r2SCAN+rVV10//rev-vdW-DF2 run on CHCHCCHCHC* → CHCCHCHC* + CH* on Ni(111) (remark: the same calculation in rev-vdW-DF2 missed its lab check; the barrier may be too low, as DFT didn't follow the whole path) finished: activation barrier from the adsorbed reactant = 0.95 eV
transition-state theory on rev-vdW-DF2//r2SCAN+rVV10 run on bare Ru(0001) slab, reaction Ru(dmpd)2 → C14H21Ru* + H* (by C-H scission; Ru(dmpd)2 = bis(2,4-dimethylpentadienyl)ruthenium) at a full inhibitor layer of acetic acid (bound by AcOH → C2H3O2* + ½ H2; 7.6 per nm²), at a gas pressure of 10 Pa, in a 1.57 nm² simulation cell (remark: not checked against measurements; from a constrained structure, not a true saddle; the inhibitors move aside, over an unknown barrier; with estimated vibrations) finished: Arrhenius activation energy of the reaction from the adsorbed state (250 °C) = 4.39 eV, log10 of the rate constant of the reaction from the adsorbed state in s⁻¹ (250 °C) = -29.9, log10 of the reaction probability per collision (250 °C) = -45.7